Compound, Case, Functional, Remark, Result
free-standing (001) slab of monoclinic (P21/c) ZrO2 with 8 cation layers, "2 O removed per 27 Å² of each surface, with 2 F added in place of each", r2SCAN+rVV10, not checked against measurements, "cation layer 1–2 spacing change vs. bulk (layer 1 at surface, avg. of both sides) 0.4 %; cation layer 2–3 spacing change vs. bulk (layer 1 at surface, avg. of both sides) -0.7 %; cation layer 3–4 spacing change vs. bulk (layer 1 at surface, avg. of both sides) -0.3 %; cation layer 4–5 spacing change vs. bulk (layer 1 at surface, avg. of both sides) -0.3 %"
a free-standing (110) film of 2 cation layers cut from tetragonal (P42/nmc) HfO2, "indexed on a 3.6 × 3.6 × 5.2 Å cell, in-plane lattice relaxed, with areas as cut, bare, held to its symmetry", r2SCAN+rVV10, "this method missed its lab check; the film left that phase as it relaxed, and what it became depends on the search", "cation layer 1–2 spacing change vs. bulk (layer 1 at surface, avg. of both sides) 6.8 %"
free-standing (-111) slab of monoclinic (P21/c) Hf0.5Zr0.5O2 with 5 cation layers, "layered order with Hf and Zr each on every other plane, no surface passivation", r2SCAN+rVV10, this method missed its lab check, "cation layer 1–2 spacing change vs. bulk (layer 1 at surface, avg. of both sides) 0.5 %; cation layer 2–3 spacing change vs. bulk (layer 1 at surface, avg. of both sides) 0.2 %"